DFT results

1. In-Ga-Zn oxide (amorphous, 3:1:2 metal atomic ratio), O atom (bonded to 3 In and 1 Zn; 2.72 Å from the defect) at interstitial H (charge -1; as a hydroxyl; nearest metals Zn at 2.4 Å, Zn at 2.4 Å, Zn at 2.5 Å, In at 2.8 Å and In at 2.9 Å): r2SCAN meta-GGA (remark: such values missed their lab check; a learned potential made the glass; metals trap two of the electrons, and in HSE06 such forms are almost never as stable as charge +1) electric quadrupole coupling constant C_Q of the O-17 nucleus 2.00 MHz, EFG tensor asymmetry 0.49
2. dangling bond of N3≡Ga• type near the Al₀.₂₅Ga₀.₇₅N(0001)/Al₂O₃ interface, 0.9 Å into the Al0.25Ga0.75N from interface 1, the Ga face, (0001), of Al0.25Ga0.75N against Al2O3, total charge 0, reaction: Ga• + NH3 → Ga-NH2 + H: RPBE + transition-state theory with a kT/h prefactor (remark: one path at one site in one model; the released atom ends up bonded, not free; not checked against measurements) base-10 logarithm of the reverse rate constant (s⁻¹) including zero-point energy at 125 °C 8.6, base-10 logarithm of the reverse rate constant (s⁻¹) including zero-point energy at 400 °C 10.6
3. the gas-phase dissociation TiHF3⁺ (rearranged) → TiF3⁺ + H: ωB97M-V//ωB97X-D3(BJ) (remark: not checked against measurements) E_diss at 0 K 2.42 eV
4. a 5-atom Ir cluster on monolayer MoSe2, lowest form found, unreacted with the surface: r²SCAN+rVV10 (remark: this method missed its lab check) ΔE per atom relative to bulk metal 3.04 eV, average binding energy per atom of the supported cluster, free-atom reference (positive = bound) 4.54 eV
5. bare a-InGaZnO₄, Ti atom (in C6H18N3Ti; bonded to 3 N, and to O of the surface) of reacted Ti(NMe2)4 (split into C6H18N3Ti (on O and Zn) and C2H6N (on Ga)), coverage 0.86 per nm²: HSE06 ΔSCF on r²SCAN+rVV10 geometries (remark: not checked against measurements; one small patch, and a learned potential made the glass; other products may be lower; less sure, as electrons probably drifted into a level that the hole pulls down; less sure for a transition metal in a compound) core-level Ti 2p3/2 binding-energy shift (relative to Ti bonded to 4 N in gaseous Ti(NMe2)4) 2.24 eV
6. reaction InH₃(AsH₃)(g) + e⁻ → InH₃(g) + AsH₃⁺(g) + 2e⁻: CCSD(T)//ωB97X-D3(BJ) (remark: not checked against measurements) 0 K thermochemical limit for the reaction 10.00 eV
7. gas-phase dissociation SiCl(OEt)⁺ → SiCl + OEt⁺ (rearranged): ωB97M-V//ωB97X-D3(BJ) (remark: not checked against measurements) E_diss at 0 K 2.07 eV
8. reaction Ru(chd)(CO)3* → Ru(CO)3* + chd* on Ru(0001) precovered with 7.5 H per nm², 1.59 nm² cell, chd: 1,3-cyclohexadiene: harmonic transition-state theory on optB88-vdW//rev-vdW-DF2 (remark: the same calculation in rev-vdW-DF2 missed its lab check on clean surfaces' barriers; DFT didn't follow the whole path; may be too fast, as any rise to the separated fragments isn't counted) log10(k_f/s⁻¹) at 200 °C -0.6, log10(k_f/s⁻¹) at 300 °C 2.2, log10(k_f/s⁻¹) at 400 °C 4.1, log10 of the reactive uptake coefficient at 300 °C, excluding site blocking by the layer 0.0
9. BC on Si-terminated TaSi₂(10-12): rev-vdW-DF2 q_Bader(ads) -2.02 e, adsorption-induced work function change at a coverage of one adsorbate per 1.53 nm² 0.03 eV, highest harmonic vibrational frequency of the adsorbate 1070 cm⁻¹
10. gaseous RuOI, name: iodooxoruthenium: ωB97M-V//ωB97X-D3(BJ) (remark: a ground state's spin is unsure) ground state multiplicity M 4
11. aqueous conversion of [MoO2(H2PO4)2(H2O)2] (distorted octahedral, singlet, ligand bound by 2 phosphoryl O, protonated at phosphoryl O ×4) to [MoO2(H2PO4)2(H2O)] (octahedral, singlet, ligand bound by 3 phosphoryl O, protonated at phosphoryl O ×4), balanced by liquid water; ligand, in any protonation state: phosphate: PBE0-D3(BJ)/SMD//B3LYP-D4 with no outer waters (remark: not checked against measurements) standard free energy change ΔG° at 25 °C 5.6 kJ/mol
12. amorphous SiO₂ with 4.1 OH/nm², reaction Ru(tmm)(CO)3 → Ru(tmm)(CO)2* + CO (Ru(tmm)(CO)3 = tricarbonyl(trimethylenemethane)ruthenium) at a full inhibitor layer of 1,2,4-triazole (bound by triazole + OH* → C2H2N3* + H2O; 3.4 per nm²), less one molecule per cell,, 1.45 nm² cell, gas at 10 Pa: transition-state theory on optB88-vdW//r²SCAN+rVV10 (remark: not checked against measurements; one patch of a glass that a learned potential made; the slab has a lower form; with estimated vibrations) log10 of the first-order rate constant for reaction of the adsorbed species, in s⁻¹, at 250 °C -5.8
13. β-Si3N4 (space group P63/m), C on N's site next to Ge on Si's site, charge -1, C1 symmetry: PBEsol at r²SCAN's lattice average C–Si bond length over 2 bonds to the defect C 1.734 angstrom
14. gas-phase reaction TiH4 + H2S → TiH3(SH) + H2: PBE0-D3(BJ)//ωB97M-V (remark: not checked against measurements; the reactants first form a complex; a lower saddle may have been missed; the barrier from the reactants' complex may be much higher) enthalpy of activation at 298 K (one step, relative to separated reactants) -45.8 kJ/mol
15. the reaction Si3H8* + I* → SiH3SiH2SiH2* + HI* on Si-terminated NbSi2(10-12): optB88-vdW//rev-vdW-DF2 (remark: not checked against measurements) Δ_rE for separately adsorbed species 0.83 eV
16. GaN, interstitial W (Wᵢ), net spin 2 μB at charge +2 and 1 μB at charge +1, in a metastable form at charge +1: DD-r²SCAN + one-dimensional multiphonon theory with HSE06 coupling (remark: from an extrapolated curve; near or past the s-wave limit, so it only shows fast capture; such values missed their lab check badly, and real capture can be far faster) direct multiphonon-emission cross section for conduction-band electron capture at 300 K, q = +2 1.2e-12 cm²
17. *AlF₂I → *AlF₂ + *I on the Al/Ir-terminated IrAl(110) facet: optB88-vdW//rev-vdW-DF2 (remark: the same calculation in rev-vdW-DF2 missed its lab check; a pose with a barely broken bond is lower; DFT didn't follow the whole path) intrinsic activation energy of the surface step, from the adsorbed reactant 0.05 eV
18. BN (space group F-43m), Mg on B's site, charge -1, no free-carrier scattering, 1e20 defects/cm³: PBEsol (partly with r²SCAN force constants) + T-matrix and Boltzmann transport (remark: the same calculation in r2SCAN missed its lab check on dopants that give free carriers) lattice thermal conductivity κ_L at 300 K in the mass-only approximation for defect scattering 614 W m⁻¹ K⁻¹
19. bixbyite In₂O₃ (space group Ia-3, no. 206), Si–F complex (Si_In–F_O), charge +2, on the In site with 6 O at 2.13 to 2.23 Å: r2SCAN meta-GGA (remark: such values missed their lab check) initial-state O 1s BE shift vs. pristine bulk (one atom, 3.4 Å from defect center) 0.86 eV, initial-state O 1s BE shift vs. pristine bulk (one atom, 3.5 Å from defect center) 0.81 eV, initial-state O 1s BE shift vs. pristine bulk (one atom, 3.8 Å from defect center) 0.52 eV, initial-state O 1s BE shift vs. pristine bulk (one atom, 4.0 Å from defect center) 0.58 eV, initial-state O 1s BE shift vs. pristine bulk (one atom, 4.1 Å from defect center) 0.51 eV
20. N occupying the oxygen site in amorphous 2:2:1 In-Ga-Zn oxide, at an O site originally bonded to Ga at 1.85 Å, Ga at 1.86 Å, In at 2.25 Å: HISS (remark: a learned potential made the glass; not checked against measurements, and a related check on crystals missed; a single hole may be bound too weakly; one site in one model) effective correlation energy U_eff 0.92 eV
21. In-Ga-Zn oxide (amorphous, 5:1:3 metal atomic ratio), In atom (bonded to 5 O and 1 H; to 5 O without the defect; 2.27 Å from the defect) at interstitial H (charge -1; as H on metal; nearest metals In at 1.8 Å, Zn at 1.9 Å, In at 2.3 Å, Ga at 2.5 Å and Zn at 3.4 Å): LAK on r²SCAN geometries (remark: such values missed their lab check, which had only other elements; a learned potential made the glass; usually not the lowest form at this charge) C_Q(¹¹⁵In) -126 MHz
22. the reaction Mo(NH2)F5* → Mo(NH2)F4* + F* on Mo/N-terminated β-Mo2N(001): rev-vdW-DF2 (remark: this method puts whole depositions too far uphill) Δ_rE for separately adsorbed species -2.23 eV
23. oxygen vacancy in amorphous indium–gallium–zinc oxide (In:Ga:Zn atomic ratio 1:3:6), mean over samples, Fermi level at the conduction band minimum, against ½O2: HSE06 hybrid DFT (remark: a learned potential made the glass; not checked against measurements) formation energy of the most stable site plus percolation barrier for migration, charge +2 4.16 eV
24. the gas-phase dissociative ionization e⁻ + LaMe3 → LaMe2⁺ + CH3 + 2 e⁻: CCSD(T)//ωB97X-D3(BJ) (remark: not checked against measurements) 0 K thermochemical limit for the reaction 7.91 eV
25. gas-phase DEA reaction TaCl₃Br + e⁻ → TaCl₂Br + Cl⁻: PBE0-D3(BJ)//ωB97X-D3(BJ) (remark: not checked against measurements; a ground state's spin is unsure) 0 K thermochemical limit for the reaction 0.94 eV
26. Hf₀.₅Zr₀.₅O₂:Ga (6.25 cat%) in the monoclinic P21/c phase with compensating V_O on 1.56% of sites, clamped to the polar phase's (001) plane at -3% biaxial strain, in its own lowest orientation, one quasi-random Hf15Zr15Ga2O63 cell: r²SCAN+rVV10 (remark: not checked against measurements) ΔE vs. polar Pca21 film -31.1 meV per formula unit
27. Si(100)-(2×1):H with one H per dimer atom, (1-ethyl-1,4-cyclohexadiene)(ethylbenzene)ruthenium adsorbed, 1.18 nm² cell: transition-state theory on HSE06-D3(BJ)//r²SCAN+rVV10 (remark: not checked against measurements) log10 of the rate coefficient for molecular desorption in s⁻¹ at 150 °C 10.2, log10 of the rate coefficient for molecular desorption in s⁻¹ at 250 °C 11.8, log10 of the rate coefficient for molecular desorption in s⁻¹ at 350 °C 12.8
28. neutral Li atom interacting with a neutral Al atom in vacuum, lowest electronic state found, spin-unrestricted: scalar-relativistic r²SCAN spin-squared expectation value ⟨S²⟩ at 2 Å 2.01, spin-squared expectation value ⟨S²⟩ at 2.2 Å 2.01
29. solid W(acac)(OMe)3O, molecular crystal, space group P21/c, 4 formula units per primitive cell: PBE0-D4//rev-vdW-DF2 (remark: the same calculation in rev-vdW-DF2 missed its lab check on differences between like compounds; melting and decomposition are ignored; this method overstates metal-organics' vapor pressures, on average over tenfold) base-10 logarithm of the vapor pressure in Pa at 25 °C -1.6, base-10 logarithm of the vapor pressure in Pa at 75 °C 1.1, base-10 logarithm of the vapor pressure in Pa at 125 °C 3.2, base-10 logarithm of the vapor pressure in Pa at 175 °C 4.8, sublimation point at 1 Torr 371 K
30. single Pt atom on freestanding monolayer 1H-MoS₂ with one Mo and its six coordinating S atoms removed: r²SCAN+rVV10 (remark: this method missed its lab check; the empty opening is metastable) E_bind at the most favourable binding site, free-atom reference, positive when bound 7.94 eV, ΔE at the most stable site vs. bulk Pt -1.83 eV, energy of the lowest-energy site referenced to the adatom on the pristine sheet -4.83 eV
31. neutral V atom interacting with a neutral Cd atom in vacuum, lowest electronic state found, head-on collision, by centre-of-mass energy: scalar-relativistic Hartree-Fock (remark: not checked against measurements) r_min(E = 1 eV) 2.536 angstrom, r_min(E = 3 eV) 2.126 angstrom, r_min(E = 10 eV) 1.741 angstrom, r_min(E = 30 eV) 1.418 angstrom, r_min(E = 100 eV) 1.091 angstrom, r_min(E = 300 eV) 0.831 angstrom
32. gaseous AsH2Me, name: methylarsine: ωB97M-V//ωB97X-D3(BJ) ΔE_relax (cation, neutral geometry → cation geometry) -0.63 eV